trigonal Ir$_{3}$Si$_{2}$ in #164 / DFT-r2SCAN / unscreened Drude plasma energy 6.54 eV / lowest bare plasma energy over all polarisations 5.93 eV / energy of the lowest plasmon mode 22.94 eV / solar absorptance of an opaque sample 43 % / visible light transmittance of a 10 nm film 29 % / energy width ΔE of the hyperbolic window 0.00 eV
Y3Pd7 in C2/m / DFT-r2SCAN / Y 4d partial density of states at the Fermi level per eV per Y atom 0.43 / Pd 4d partial density of states at the Fermi level per eV per Pd atom 0.099
MnRuIrSi in F-43m / DFT-r2SCAN / Mn-projected spin moment magnitude from a calculation with spin-orbit coupling 3.60 Bohr magnetons
In2VBr5 in Fmm2 / r2SCAN+U+rVV10 / occupied Br 4p band center relative to the valence band maximum -2.50 eV
Mg6Ag5 in Immm / DFT-r2SCAN / elastic modulus c$_{11}$ 107 GPa / elastic modulus c$_{12}$ 52.1 GPa / elastic modulus c$_{13}$ 24.7 GPa / elastic modulus c$_{22}$ 82.4 GPa / elastic modulus c$_{23}$ 53.1 GPa / elastic modulus c$_{33}$ 102 GPa
orthorhombic RhYLa$_{2}$ in #62 / DFT-r2SCAN / minimum Y–Rh interatomic distance 2.84 Å / minimum La–Rh interatomic distance 2.92 Å
cubic PtSc$_{3}$C in #221 / DFT-r2SCAN / optical absorption per unit volume of a small spherical particle in water between 400 and 700 nm 15 μm²/μm³ / optical absorption per unit volume of a small spherical particle in water between 700 and 1350 nm 7.7 μm²/μm³
monoclinic PaTl$_{3}$Br$_{7}$ in #8 / DFT-HSE06 / calculated minimum vertical gap between the valence and conduction bands 3.11 eV